Computed values

When a defect pair of a Ca substitutional on Ga and a Fe substitutional on Ga in wurtzite gallium nitride in P63mc, No. 186 (charge 0, spin 2, about Cs symmetry, nucleus: Ga with 4 N at 1.94 to 1.98 Å, 3.17 Å from the atom with the most spin) is calculated with r²SCAN on HSE06 geometries (remark: the isotropic part lacks core polarization; in a test radical the isotropic part was over 25% off the all-electron value), the ⁶⁹Ga isotropic hyperfine coupling is 10.5 MHz and the axial hyperfine coupling constant b of ⁶⁹Ga (with A∥ = a + 2b) is 1.20 MHz.